Calculated properties

According to optB88-vdW//r2SCAN+rVV10, the reaction Ru(EtCp)2 → C14H17Ru* + H* (by C-H scission; Ru(EtCp)2 = bis(ethylcyclopentadienyl)ruthenium) at a full inhibitor layer of butylphosphonic acid (bound by BuPO3H2 + OH* → PC4H10O3* + H2O; 3.4 per nm²), less one molecule per cell, on amorphous MoO3, OH coverage 4.1 nm⁻² (native MoOx model) (1.46 nm² of surface per supercell) (remark: not checked against measurements; its electronic state is in doubt; may be too low, as electrons probably enter the slab's coarsely sampled conduction band; one patch of a glass that a learned potential made; the reference layer relaxed to a lower form) has an energy change of reaction from isolated reactants to adsorbed products of -0.20 eV.
At the transition-state theory on r2SCAN+rVV10 level, bis(ethylbenzene)molybdenum adsorbed on (101) surface of α-cristobalite SiO2 with 4.9 Si–H bonds per nm² (1.63 nm² of surface per supercell) (remark: not checked against measurements) shows a lg(k_des/s⁻¹), molecular desorption, T = 150 °C of 12.3.
At the transition-state theory on rev-vdW-DF2//r2SCAN+rVV10 level, the reaction Mo(CO)6 → Mo(CO)5* + CO* at a full inhibitor layer of butyltrihydroxysilane (bound by Si(nBu)(OH)3 → SiC4H11O3* + ½ H2; 5.2 per nm²) on clean Mo(110) (lateral cell area 1.54 nm², under 10 Pa of gas) (remark: not checked against measurements; an inhibitor lifts off the surface, over an unknown barrier; from a constrained structure, not a true saddle; includes a rearrangement of the surface; other bonds change too; the final products' energy is unknown; the inhibitors move aside, over an unknown barrier; the reference layer relaxed to a lower form; with estimated vibrations) shows a log10 of the net turnover frequency in s⁻¹ at 150 °C, neglecting competing reactions of -80.5, a log10 of the net turnover frequency in s⁻¹ at 250 °C, neglecting competing reactions of -65.8 and a log10 of the net turnover frequency in s⁻¹ at 350 °C, neglecting competing reactions of -55.8.
According to transition-state theory on r2SCAN+rVV10, the reaction MoO2Br* + H2 → MoHOBr(OH)* on TiN(111) whose next N layer is entirely O, with one O in three carrying H, and with the surface product of O-H* + MoO2Br2 → O-MoO2Br* + HBr (lateral cell area 0.93 nm², under 10 Pa of gas) (remark: not checked against measurements; a higher saddle may lie on the way; other bonds change too; the product can fall back, so it assumes a further step that takes 1 s; the reference surface relaxed to a lower form) has a log10 of the net turnover frequency in s⁻¹ at 150 °C, neglecting competing reactions of -13.7, a log10 of the net turnover frequency in s⁻¹ at 250 °C, neglecting competing reactions of -13.1, a log10 of the net turnover frequency in s⁻¹ at 350 °C, neglecting competing reactions of -12.7 and a log10 of the net turnover frequency in s⁻¹ at 450 °C, neglecting competing reactions of -12.4.
At the transition-state theory on r2SCAN+rVV10 level, (1-ethyl-1,4-cyclohexadiene)(ethylbenzene)ruthenium adsorbed on Si(100) (2×1) reconstructed surface with every dimer atom capped by one Cl (1.18 nm² of surface per supercell) (remark: not checked against measurements; an electron probably moves on adsorption; crowded by its periodic images) shows an activation energy for molecular desorption from the Arrhenius equation at 250 °C of 0.62 eV, a lg(A/s⁻¹) for desorption of the undissociated molecule, T = 250 °C of 18.1, a lg(k_des/s⁻¹), molecular desorption, T = 150 °C of 10.6, a lg(k_des/s⁻¹), molecular desorption, T = 250 °C of 12.0 and a lg(k_des/s⁻¹), molecular desorption, T = 350 °C of 13.0.
At the transition-state theory on optB88-vdW//r2SCAN+rVV10 level, the reaction HfCl4 → HfCl3* + Cl* at a full inhibitor layer of 1-hexene (bound by BuCHCH2 → C6H11* + ½ H2; 4.4 per nm²), less one molecule per cell, on clean Ru(0001) (lateral cell area 1.57 nm², under 10 Pa of gas) (remark: not checked against measurements; from a constrained structure, not a true saddle; the inhibitors move aside, over an unknown barrier; the product can fall back, so it assumes a further step that takes 1 s; the top may be a constrained point on the way into the layer; with estimated vibrations) shows a log10 of the net turnover frequency in s⁻¹ at 150 °C, neglecting competing reactions of -2.7, a log10 of the net turnover frequency in s⁻¹ at 250 °C, neglecting competing reactions of -4.7 and a log10 of the net turnover frequency in s⁻¹ at 350 °C, neglecting competing reactions of -6.0.
According to optB88-vdW//r2SCAN+rVV10, the reaction SiMe3(NMe2) → C5H14NSi* + H* (by C-H scission, on the surface's metal atoms; SiMe3(NMe2) = (dimethylamino)trimethylsilane) on bare cubic TaN(100), distorted (1.54 nm² cell) (remark: r2SCAN+rVV10 missed its lab check on barriers; a structure isn't fully relaxed; its electronic state is in doubt; the ideal slab's distortion is peculiar to this cell) has a reaction barrier from the adsorbed state of 0.75 eV and a TS energy relative to separated reactants of -0.49 eV.
At the transition-state theory on rev-vdW-DF2//r2SCAN+rVV10 level, the reaction F* + MoCl5 → Cl* + MoFCl4 at a full inhibitor layer of aniline (bound by aniline → aniline*; 0.9 per nm²) on a-Al2O3 surface covered with fluorine at 7.2 atoms/nm² (lateral cell area 1.11 nm², under 10 Pa of gas) (remark: not checked against measurements; from a constrained structure, not a true saddle; one patch of a glass that a learned potential made; the products lie above the transition state; the slab has a lower form; with estimated vibrations) shows a log10 of the net turnover frequency in s⁻¹ at 250 °C, neglecting competing reactions of -0.9, a log10 of the net turnover frequency in s⁻¹ at 400 °C, neglecting competing reactions of -1.0 and a log10 of the net turnover frequency in s⁻¹ at 550 °C, neglecting competing reactions of -1.1.